compound  symmetry  theory  mixing enthalpy with respect to P21/m LuHOSe and P21/m ScHOSe [meV/atom]
monoclinic LuSc₃H₄O₄Se₄  Cm, No. 8  HSE06 hybrid DFT  4.226